Relaxed structures from a DFT study of Ni on Mo's site at the ⟨100⟩ edge dislocation in Mo (Im-3m)

They can include metastable forms and reference structures, such as a clean host or a free molecule. Learned potentials proposed many of the starting structures, and made any amorphous part.

The defect in the dipole's cell (Mo587Ni), relaxed in PBEsol with the first 380 atoms held:
588
Lattice="33.1361 0 0 0.0801 30.9729 2.2131 0 0 8.8525" pbc="T T T"
Mo 2.434 0.115 2.214
Mo 15.677 0.063 2.215
Mo 5.752 0.269 2.214
Mo 12.323 0.321 2.215
Mo 9.05 0.395 2.215
Mo 23.997 1.814 2.214
Mo 20.755 1.873 2.214
Mo 27.247 1.895 2.215
Mo 30.522 2.029 2.214
Mo 17.471 2.063 2.214
Mo 0.67 2.172 2.214
Mo 3.99 2.324 2.214
Mo 14.122 2.3 2.215
Mo 7.349 2.524 2.214
Mo 10.694 2.629 2.215
Mo 22.416 4.029 2.215
Mo 25.617 4.036 2.215
Mo 19.206 4.133 2.215
Mo 28.83 4.128 2.214
Mo 15.973 4.303 2.215
Mo 32.056 4.253 2.214
Mo 2.166 4.386 2.214
Mo 5.458 4.538 2.214
Mo 12.685 4.525 2.216
Mo 8.857 4.796 2.215
Mo 24.039 6.228 2.215
Mo 20.884 6.273 2.215
Mo 27.196 6.273 2.215
Mo 17.724 6.394 2.215
Mo 30.359 6.372 2.214
Mo 0.39 6.494 2.215
Mo 3.573 6.622 2.215
Mo 11.289 6.626 2.218
Mo 14.548 6.554 2.215
Mo 6.757 6.777 2.215
Mo 19.416 8.543 2.215
Mo 22.511 8.459 2.215
Mo 25.614 8.457 2.215
Mo 28.721 8.528 2.214
Mo 31.82 8.642 2.214
Mo 16.344 8.687 2.215
Mo 1.76 8.773 2.214
Mo 13.34 8.846 2.216
Mo 4.787 8.926 2.214
Mo 7.712 9.121 2.216
Mo 10.466 9.086 2.216
Mo 21.018 10.728 2.215
Mo 24.078 10.677 2.214
Mo 27.144 10.715 2.214
Mo 30.202 10.817 2.214
Mo 17.98 10.856 2.215
Mo 0.104 10.951 2.214
Mo 14.979 11.032 2.215
Mo 3.113 11.105 2.214
Mo 12.019 11.245 2.215
Mo 6.087 11.284 2.215
Mo 9.059 11.44 2.216
Mo 31.664 13.139 2.214
Mo 1.531 13.295 2.214
Mo 13.554 13.409 2.215
Mo 4.524 13.46 2.214
Mo 7.526 13.598 2.215
Mo 10.556 13.59 2.215
Mo 33.128 15.487 2.214
Mo 2.993 15.645 2.214
Mo 6.005 15.781 2.215
Mo 9.036 15.83 2.215
Mo 12.066 15.757 2.214
Mo 1.456 17.835 2.215
Mo 4.477 17.969 2.215
Mo 10.555 18.044 2.214
Mo 7.514 18.054 2.215
Mo 2.918 20.157 2.215
Mo 5.977 20.26 2.215
Mo 9.043 20.297 2.214
Mo 1.3 22.333 2.214
Mo 4.4 22.446 2.214
Mo 7.506 22.517 2.214
Mo 10.61 22.515 2.213
Mo 2.761 24.602 2.214
Mo 5.925 24.702 2.214
Mo 9.081 24.747 2.214
Mo 1.064 26.721 2.214
Mo 4.29 26.847 2.214
Mo 7.504 26.938 2.214
Mo 10.705 26.945 2.214
Mo 32.45 28.802 2.214
Mo 2.599 28.945 2.214
Mo 5.874 29.08 2.214
Mo 12.366 29.101 2.214
Mo 9.124 29.161 2.214
Mo 30.687 30.859 2.214
Mo 0.778 0.038 4.427
Mo 4.091 0.192 4.427
Mo 13.983 0.196 4.428
Mo 7.407 0.346 4.428
Mo 10.68 0.395 4.428
Mo 22.375 1.824 4.427
Mo 25.617 1.842 4.427
Mo 19.115 1.961 4.427
Mo 28.881 1.958 4.428
Mo 32.161 2.1 4.427
Mo 2.322 2.247 4.427
Mo 15.801 2.174 4.428
Mo 5.661 2.414 4.427
Mo 12.339 2.514 4.428
Mo 9 2.595 4.428
Mo 24.013 4.018 4.428
Mo 20.811 4.069 4.428
Mo 27.222 4.077 4.428
Mo 17.583 4.215 4.428
Mo 30.44 4.188 4.428
Mo 0.538 4.319 4.428
Mo 14.342 4.405 4.428
Mo 3.791 4.456 4.427
Mo 7.144 4.661 4.428
Mo 10.455 4.899 4.429
Mo 22.459 6.238 4.428
Mo 25.615 6.241 4.428
Mo 19.301 6.326 4.428
Mo 28.774 6.317 4.427
Mo 31.938 6.432 4.428
Mo 16.128 6.475 4.428
Mo 1.97 6.557 4.427
Mo 12.932 6.615 4.43
Mo 5.148 6.69 4.428
Mo 8.415 6.878 4.427
Mo 24.06 8.447 4.428
Mo 20.96 8.493 4.428
Mo 27.167 8.486 4.428
Mo 17.872 8.609 4.428
Mo 30.271 8.582 4.427
Mo 0.225 8.705 4.427
Mo 3.281 8.844 4.428
Mo 14.824 8.769 4.429
Mo 11.86 8.926 4.429
Mo 6.259 9.002 4.428
Mo 9.098 9.301 4.43
Mo 22.546 10.692 4.428
Mo 25.611 10.685 4.427
Mo 19.496 10.786 4.428
Mo 28.675 10.76 4.427
Mo 16.474 10.94 4.428
Mo 31.725 10.88 4.427
Mo 1.613 11.026 4.427
Mo 13.495 11.123 4.428
Mo 4.602 11.191 4.428
Mo 7.555 11.398 4.428
Mo 10.557 11.389 4.429
Mo 30.156 13.068 4.427
Mo 0.031 13.216 4.427
Mo 15.046 13.31 4.428
Mo 3.028 13.378 4.427
Mo 6.022 13.54 4.428
Mo 12.062 13.508 4.428
Mo 9.043 13.622 4.428
Mo 31.628 15.407 4.428
Mo 1.492 15.567 4.427
Mo 4.498 15.715 4.428
Mo 7.518 15.821 4.428
Mo 10.553 15.811 4.428
Mo 33.089 17.759 4.428
Mo 2.965 17.906 4.428
Mo 5.994 18.022 4.428
Mo 12.071 18.002 4.427
Mo 9.035 18.062 4.428
Mo 1.396 20.094 4.428
Mo 4.446 20.214 4.428
Mo 7.51 20.289 4.427
Mo 10.575 20.283 4.427
Mo 2.85 22.392 4.428
Mo 5.954 22.488 4.427
Mo 9.06 22.527 4.427
Mo 1.182 24.542 4.427
Mo 4.346 24.657 4.427
Mo 7.506 24.734 4.427
Mo 10.661 24.736 4.427
Mo 32.583 26.655 4.427
Mo 2.68 26.786 4.427
Mo 5.898 26.898 4.427
Mo 12.31 26.905 4.427
Mo 9.107 26.956 4.427
Mo 30.798 28.727 4.428
Mo 0.96 28.874 4.427
Mo 4.24 29.016 4.427
Mo 14.005 29.014 4.428
Mo 7.503 29.132 4.427
Mo 10.745 29.151 4.428
Mo 29.029 30.782 4.428
Mo 32.342 30.936 4.427
Mo 2.434 0.115 6.641
Mo 15.677 0.063 6.641
Mo 5.753 0.269 6.64
Mo 12.323 0.321 6.641
Mo 9.05 0.395 6.641
Mo 23.997 1.814 6.641
Mo 20.755 1.873 6.64
Mo 27.247 1.895 6.641
Mo 30.522 2.029 6.641
Mo 17.471 2.063 6.641
Mo 0.67 2.172 6.641
Mo 3.99 2.324 6.64
Mo 14.122 2.3 6.641
Mo 7.349 2.524 6.641
Mo 10.694 2.629 6.641
Mo 22.416 4.029 6.641
Mo 25.617 4.036 6.641
Mo 19.206 4.133 6.641
Mo 28.83 4.128 6.641
Mo 15.973 4.303 6.641
Mo 32.056 4.253 6.641
Mo 2.166 4.386 6.641
Mo 5.458 4.538 6.64
Mo 12.685 4.525 6.642
Mo 8.857 4.797 6.641
Mo 24.039 6.228 6.641
Mo 20.884 6.273 6.641
Mo 27.196 6.273 6.641
Mo 17.724 6.394 6.641
Mo 30.359 6.372 6.64
Mo 0.39 6.494 6.641
Mo 3.573 6.622 6.641
Mo 11.289 6.626 6.643
Mo 14.548 6.554 6.642
Mo 6.757 6.777 6.641
Mo 19.416 8.543 6.641
Mo 22.511 8.459 6.641
Mo 25.614 8.457 6.641
Mo 28.721 8.528 6.641
Mo 31.82 8.642 6.64
Mo 16.344 8.687 6.642
Mo 1.76 8.773 6.64
Mo 13.34 8.846 6.643
Mo 4.787 8.926 6.641
Mo 7.712 9.121 6.642
Mo 10.466 9.086 6.643
Mo 21.018 10.728 6.641
Mo 24.078 10.677 6.641
Mo 27.144 10.715 6.64
Mo 30.202 10.817 6.64
Mo 17.98 10.856 6.641
Mo 0.104 10.951 6.64
Mo 14.979 11.032 6.641
Mo 3.113 11.105 6.64
Mo 12.019 11.245 6.641
Mo 6.087 11.284 6.641
Mo 9.059 11.44 6.642
Mo 31.664 13.139 6.64
Mo 1.531 13.295 6.64
Mo 13.554 13.409 6.641
Mo 4.524 13.46 6.64
Mo 7.526 13.598 6.641
Mo 10.556 13.59 6.641
Mo 33.128 15.487 6.64
Mo 2.993 15.645 6.641
Mo 6.005 15.781 6.641
Mo 9.036 15.83 6.641
Mo 12.066 15.757 6.641
Mo 1.456 17.835 6.641
Mo 4.477 17.969 6.641
Mo 10.555 18.044 6.64
Mo 7.514 18.054 6.641
Mo 2.918 20.157 6.641
Mo 5.977 20.26 6.641
Mo 9.043 20.297 6.64
Mo 1.3 22.333 6.641
Mo 4.4 22.446 6.641
Mo 7.506 22.517 6.64
Mo 10.61 22.515 6.64
Mo 2.761 24.602 6.641
Mo 5.925 24.702 6.64
Mo 9.081 24.747 6.64
Mo 1.064 26.721 6.64
Mo 4.29 26.847 6.64
Mo 7.504 26.938 6.64
Mo 10.705 26.945 6.64
Mo 32.45 28.802 6.641
Mo 2.599 28.945 6.64
Mo 5.874 29.08 6.64
Mo 12.366 29.101 6.641
Mo 9.124 29.161 6.64
Mo 30.687 30.859 6.641
Mo 0.778 0.038 8.854
Mo 4.091 0.192 8.854
Mo 13.983 0.196 8.854
Mo 7.407 0.346 8.854
Mo 10.68 0.395 8.855
Mo 22.375 1.824 8.854
Mo 25.617 1.842 8.854
Mo 19.115 1.961 8.854
Mo 28.881 1.958 8.855
Mo 32.161 2.1 8.854
Mo 2.322 2.247 8.854
Mo 15.801 2.174 8.855
Mo 5.661 2.414 8.854
Mo 12.339 2.514 8.855
Mo 9 2.595 8.855
Mo 24.013 4.018 8.855
Mo 20.811 4.069 8.854
Mo 27.222 4.077 8.854
Mo 17.583 4.215 8.854
Mo 30.44 4.188 8.854
Mo 0.538 4.319 8.854
Mo 14.341 4.405 8.855
Mo 3.791 4.456 8.854
Mo 7.144 4.661 8.855
Mo 10.456 4.897 8.856
Mo 22.459 6.238 8.855
Mo 25.615 6.241 8.855
Mo 19.301 6.326 8.855
Mo 28.774 6.317 8.854
Mo 31.938 6.432 8.855
Mo 16.128 6.475 8.855
Mo 1.97 6.557 8.854
Mo 12.932 6.615 8.857
Mo 5.148 6.69 8.855
Mo 8.415 6.878 8.854
Mo 24.06 8.447 8.855
Mo 20.96 8.493 8.855
Mo 27.167 8.486 8.854
Mo 17.872 8.609 8.855
Mo 30.271 8.582 8.854
Mo 0.225 8.705 8.854
Mo 3.281 8.844 8.854
Mo 14.824 8.769 8.856
Mo 11.86 8.926 8.856
Mo 6.259 9.002 8.855
Mo 9.098 9.301 8.856
Mo 22.546 10.692 8.854
Mo 25.611 10.685 8.854
Mo 19.496 10.786 8.855
Mo 28.675 10.76 8.854
Mo 16.474 10.94 8.855
Mo 31.725 10.88 8.854
Mo 1.613 11.026 8.854
Mo 13.495 11.123 8.855
Mo 4.602 11.192 8.854
Mo 7.555 11.398 8.854
Mo 10.557 11.389 8.855
Mo 30.156 13.068 8.854
Mo 0.031 13.216 8.854
Mo 15.046 13.31 8.855
Mo 3.028 13.378 8.854
Mo 6.022 13.54 8.855
Mo 12.062 13.508 8.855
Mo 9.043 13.622 8.855
Mo 31.628 15.407 8.854
Mo 1.492 15.567 8.854
Mo 4.498 15.715 8.855
Mo 7.518 15.821 8.855
Mo 10.553 15.811 8.854
Mo 33.089 17.759 8.855
Mo 2.965 17.906 8.854
Mo 5.994 18.022 8.855
Mo 12.071 18.002 8.854
Mo 9.035 18.062 8.854
Mo 1.396 20.094 8.855
Mo 4.446 20.214 8.854
Mo 7.51 20.289 8.854
Mo 10.575 20.283 8.854
Mo 2.85 22.392 8.854
Mo 5.954 22.488 8.854
Mo 9.06 22.527 8.854
Mo 1.182 24.542 8.854
Mo 4.346 24.657 8.854
Mo 7.506 24.734 8.854
Mo 10.661 24.736 8.853
Mo 32.583 26.655 8.854
Mo 2.68 26.786 8.854
Mo 5.898 26.898 8.854
Mo 12.31 26.905 8.854
Mo 9.107 26.956 8.854
Mo 30.798 28.727 8.854
Mo 0.96 28.874 8.854
Mo 4.24 29.016 8.854
Mo 14.005 29.014 8.854
Mo 7.503 29.132 8.854
Mo 10.745 29.151 8.854
Mo 29.029 30.782 8.854
Mo 32.342 30.936 8.854
Mo 22.571 12.93 2.214
Mo 25.612 12.928 2.214
Mo 19.541 13.03 2.215
Mo 28.644 13.013 2.214
Mo 16.537 13.207 2.215
Mo 24.093 15.149 2.214
Mo 21.059 15.204 2.214
Mo 27.116 15.214 2.214
Mo 30.126 15.34 2.214
Mo 18.051 15.372 2.214
Mo 15.062 15.58 2.214
Mo 22.572 17.364 2.214
Mo 25.593 17.397 2.214
Mo 19.555 17.516 2.213
Mo 28.584 17.54 2.215
Mo 31.581 17.688 2.215
Mo 16.577 17.753 2.214
Mo 13.58 17.937 2.214
Mo 21.073 19.622 2.213
Mo 24.062 19.571 2.213
Mo 26.99 19.748 2.213
Mo 18.134 19.924 2.213
Mo 29.979 19.886 2.215
Mo 33.005 20.025 2.215
Mo 15.14 20.12 2.213
Mo 12.104 20.249 2.214
Ni 22.525 21.601 2.213
Mo 25.212 21.979 2.213
Mo 19.88 22.068 2.212
Mo 28.253 22.077 2.214
Mo 31.332 22.203 2.214
Mo 16.815 22.279 2.213
Mo 13.72 22.435 2.214
Mo 22.054 24.074 2.211
Mo 26.334 24.251 2.214
Mo 18.635 24.384 2.213
Mo 29.544 24.351 2.214
Mo 32.727 24.477 2.214
Mo 15.428 24.576 2.214
Mo 12.247 24.704 2.214
Mo 23.903 26.049 2.216
Mo 20.614 26.346 2.214
Mo 27.7 26.443 2.215
Mo 17.21 26.647 2.214
Mo 30.954 26.585 2.214
Mo 13.937 26.838 2.214
Mo 22.396 28.409 2.214
Mo 25.725 28.41 2.214
Mo 19.049 28.64 2.214
Mo 29.141 28.655 2.215
Mo 15.672 28.899 2.214
Mo 24.071 30.569 2.214
Mo 20.789 30.677 2.214
Mo 27.357 30.696 2.215
Mo 17.446 30.9 2.214
Mo 24.092 12.916 4.427
Mo 21.054 12.968 4.427
Mo 27.129 12.963 4.427
Mo 18.037 13.111 4.429
Mo 22.576 15.162 4.429
Mo 25.608 15.169 4.428
Mo 19.552 15.277 4.427
Mo 28.623 15.276 4.427
Mo 16.556 15.478 4.428
Mo 13.565 15.675 4.427
Mo 21.06 17.434 4.429
Mo 24.081 17.37 4.425
Mo 27.086 17.473 4.426
Mo 18.07 17.645 4.426
Mo 30.082 17.612 4.428
Mo 15.082 17.854 4.427
Mo 22.562 19.573 4.397
Mo 25.523 19.651 4.423
Mo 19.619 19.8 4.422
Mo 28.485 19.812 4.425
Mo 16.645 20.028 4.424
Mo 31.49 19.956 4.427
Mo 13.626 20.192 4.427
Mo 23.912 21.84 4.381
Mo 21.264 21.958 4.432
Mo 26.776 22.013 4.416
Mo 29.8 22.138 4.424
Mo 18.321 22.179 4.42
Mo 32.883 22.268 4.426
Mo 15.262 22.366 4.424
Mo 12.168 22.486 4.425
Mo 20.244 24.273 4.416
Mo 27.958 24.293 4.428
Mo 31.143 24.413 4.428
Mo 17.036 24.489 4.424
Mo 13.837 24.65 4.426
Mo 22.301 26.21 4.421
Mo 26.051 26.362 4.427
Mo 18.883 26.531 4.421
Mo 29.342 26.519 4.426
Mo 15.567 26.752 4.425
Mo 24.083 28.334 4.425
Mo 20.736 28.509 4.421
Mo 27.47 28.567 4.426
Mo 17.352 28.78 4.426
Mo 22.44 30.599 4.428
Mo 25.709 30.61 4.428
Mo 19.127 30.782 4.425
Mo 24.683 24.25 4.451
Mo 22.572 12.928 6.641
Mo 25.612 12.928 6.64
Mo 19.542 13.031 6.641
Mo 28.645 13.012 6.64
Mo 16.538 13.206 6.641
Mo 21.061 15.205 6.64
Mo 24.091 15.152 6.64
Mo 27.115 15.218 6.64
Mo 30.125 15.34 6.641
Mo 18.053 15.377 6.64
Mo 15.063 15.579 6.64
Mo 22.57 17.389 6.64
Mo 25.589 17.411 6.64
Mo 19.561 17.533 6.64
Mo 28.583 17.542 6.641
Mo 31.581 17.687 6.641
Mo 16.577 17.754 6.64
Mo 13.579 17.936 6.64
Mo 24.057 19.571 6.64
Mo 21.083 19.665 6.639
Mo 27 19.741 6.64
Mo 18.136 19.922 6.639
Mo 29.984 19.883 6.641
Mo 33.007 20.025 6.641
Mo 15.14 20.117 6.64
Mo 12.104 20.249 6.64
Mo 22.624 21.74 6.638
Mo 25.359 21.943 6.64
Mo 19.761 22.081 6.638
Mo 28.3 22.068 6.641
Mo 31.341 22.203 6.641
Mo 16.777 22.281 6.639
Mo 13.712 22.436 6.64
Mo 21.853 24.169 6.639
Mo 26.354 24.255 6.641
Mo 18.607 24.397 6.64
Mo 29.547 24.351 6.64
Mo 32.727 24.477 6.64
Mo 15.423 24.579 6.64
Mo 12.246 24.704 6.64
Mo 23.892 26.065 6.641
Mo 20.555 26.39 6.64
Mo 27.706 26.452 6.641
Mo 30.957 26.586 6.64
Mo 17.198 26.652 6.64
Mo 13.935 26.84 6.641
Mo 22.391 28.409 6.64
Mo 25.725 28.407 6.641
Mo 19.033 28.653 6.64
Mo 29.141 28.655 6.641
Mo 15.671 28.9 6.641
Mo 24.072 30.57 6.641
Mo 20.789 30.676 6.64
Mo 27.357 30.696 6.641
Mo 17.443 30.902 6.641
Mo 21.06 17.435 8.85
Mo 21.263 21.956 8.844
Mo 24.683 24.251 8.83
Mo 24.092 12.916 8.853
Mo 21.054 12.968 8.854
Mo 27.129 12.963 8.853
Mo 18.037 13.111 8.853
Mo 22.576 15.162 8.851
Mo 25.608 15.169 8.853
Mo 19.553 15.277 8.854
Mo 28.623 15.276 8.853
Mo 16.556 15.478 8.853
Mo 13.565 15.675 8.853
Mo 24.081 17.37 8.855
Mo 27.086 17.473 8.854
Mo 18.07 17.645 8.854
Mo 30.082 17.612 8.854
Mo 15.082 17.854 8.854
Mo 22.562 19.573 8.882
Mo 25.523 19.651 8.857
Mo 19.619 19.8 8.856
Mo 28.486 19.812 8.857
Mo 16.646 20.028 8.855
Mo 31.491 19.956 8.855
Mo 13.626 20.192 8.853
Mo 23.911 21.841 8.898
Mo 26.775 22.013 8.864
Mo 29.8 22.138 8.857
Mo 18.321 22.179 8.858
Mo 32.883 22.268 8.856
Mo 15.262 22.366 8.855
Mo 12.168 22.485 8.855
Mo 20.244 24.273 8.861
Mo 27.957 24.293 8.853
Mo 31.143 24.414 8.854
Mo 17.036 24.489 8.856
Mo 13.837 24.65 8.853
Mo 22.302 26.21 8.858
Mo 26.05 26.363 8.855
Mo 18.883 26.531 8.858
Mo 29.342 26.519 8.855
Mo 15.567 26.752 8.856
Mo 24.083 28.333 8.855
Mo 20.736 28.508 8.858
Mo 27.47 28.567 8.856
Mo 17.352 28.78 8.855
Mo 22.44 30.599 8.853
Mo 25.709 30.61 8.853
Mo 19.127 30.782 8.855
